DFT results

Calculations on Zn2Sn2AsBiSb2 (space group C2) with r²SCAN (remark: without LO-TO splitting) yield a highest zone-center phonon frequency of 225 cm-1. Calculations on CoCuSn8 (space group C222) with PBEsol (remark: without LO-TO splitting) yield a highest zone-center phonon frequency of 198 cm-1. With r²SCAN, we obtain for NiFe intermetallic (space group #65) (remark: without LO-TO splitting) a highest zone-center phonon frequency of 297 cm-1. With PBEsol, we obtain for the cesium lithium phosphide Cs$_{3}$Li$_{3}$P$_{2}$ (space group #166) (remark: without LO-TO splitting) a highest zone-center phonon frequency of 523 cm-1. With r²SCAN, we obtain for PdIn$_{2}$ intermetallic (space group #140) ((100)-plane biaxial strain: -0.8%) (remark: without LO-TO splitting) a highest zone-center phonon frequency of 203 cm-1. Calculations on Pd$_{2}$NiRu$_{5}$ intermetallic (space group #139) with PET-OMat-S (machine-learned potential) (remark: without LO-TO splitting) yield a highest zone-center phonon frequency of 224 cm-1. Calculations on HfMoS$_{3}$Te (space group #156) (+1.6% (0001) biaxial strain, out-of-plane dimension fixed) with rVV10 (remark: without LO-TO splitting) yield a highest zone-center phonon frequency of 362 cm-1. Calculations on TiRh$_{5}$ intermetallic (space group #65) (at p = 15 GPa) with PET-MAD-S 1.6 (machine-learned potential) (remark: without LO-TO splitting) yield a highest zone-center phonon frequency of 279 cm-1.